Computed values

When ε-tantalum mononitride (P-62m, hexagonal) is calculated with r²SCAN, the elastic stiffness coefficient c33 is 697.3 GPa, the elastic stiffness coefficient c44 is 202.6 GPa, the ν_VRH is 0.248, the polycrystalline longitudinal elastic wave velocity v_l is 6.439 km s⁻¹, the polycrystalline transverse sound velocity is 3.728 km s⁻¹ and the Debye temperature (elastic) is 548.0 K. We ran PBE+D3(BJ) on trigonal GeSSe (P-3m1, trigonal) and found that its elastic stiffness coefficient c33 is 33.97 GPa, its elastic stiffness coefficient c44 is 10.59 GPa and its ν_VRH is 0.275. We ran revPBE on tetragonal InAlSb2 (P-4m2, tetragonal) and found that its elastic stiffness coefficient c33 is 62.34 GPa, its elastic stiffness coefficient c44 is 29.98 GPa, its ν_VRH is 0.256, its empirically predicted hardness H_V is 3.596 GPa, its polycrystalline longitudinal elastic wave velocity v_l is 3.906 km s⁻¹ and its polycrystalline transverse sound velocity is 2.236 km s⁻¹. When Ga3AlAs4 (P3m1) is calculated with PBE, the elastic stiffness coefficient c33 is 139.5 GPa, the elastic stiffness coefficient c44 is 32.14 GPa, the ν_VRH is 0.238, the empirically predicted hardness H_V is 5.976 GPa, the polycrystalline longitudinal elastic wave velocity v_l is 4.954 km s⁻¹ and the polycrystalline transverse sound velocity is 2.904 km s⁻¹.